At the HSE06 level, a F_i-B_Si pair in alpha-quartz silicon(IV) oxide [P3221] (charge -1, spin 1/2, about C1 symmetry, nucleus: O with 2 Si at 1.66 to 1.84 Å, part of the defect and with the most spin) shows a ¹⁷O principal hyperfine coupling constant (smallest in magnitude) of 75.9 MHz, a principal component of A(¹⁷O) with the second-largest magnitude of 76.3 MHz, a principal component of A(¹⁷O) with the largest absolute value of -184 MHz and a core contribution to the ¹⁷O Fermi contact term of 74.1 MHz.

According to HSE06, an O_i-O_i pair in m-hafnium(IV) oxide (charge +1, spin 1/2, about C1 symmetry, nucleus: O with 1 O at 1.46 Å and 3 Hf at 2.17 to 2.29 Å, part of the defect, 4.71 Å from the atom with the most spin) has a ¹⁷O principal hyperfine coupling constant (smallest in magnitude) of -0.06 MHz, a principal component of A(¹⁷O) with the second-largest magnitude of 0.12 MHz, a principal component of A(¹⁷O) with the largest absolute value of 0.19 MHz and a core contribution to the ¹⁷O Fermi contact term of -0.03 MHz.

According to HSE06, Hg on Ga's site in InGaZnO4 [P2/m] (Ga and Zn ordered in rows, charge 0, spin 1/2, about Cs symmetry, nucleus: O with 1 Ga at 1.93 Å, 2 Zn at 2.07 Å and 1 Hg at 2.18 Å, with the most spin) has a ¹⁷O principal hyperfine coupling constant (smallest in magnitude) of 0.89 MHz, a principal component of A(¹⁷O) with the second-largest magnitude of 0.92 MHz, a principal component of A(¹⁷O) with the largest absolute value of -132 MHz and a core contribution to the ¹⁷O Fermi contact term of 38.3 MHz.

According to HSE06, a H_i-Ge_Al pair in alpha-aluminum(III) oxide (charge +1, spin 1/2, about C1 symmetry, nucleus: O with 3 Al at 1.85 to 1.99 Å and 1 Ge at 1.93 Å, 1.93 Å from the atom with the most spin) (remark: this charge is never the stable one) has a ¹⁷O principal hyperfine coupling constant (smallest in magnitude) of -118 MHz, a principal component of A(¹⁷O) with the second-largest magnitude of -118 MHz, a principal component of A(¹⁷O) with the largest absolute value of -179 MHz and a core contribution to the ¹⁷O Fermi contact term of 14.6 MHz.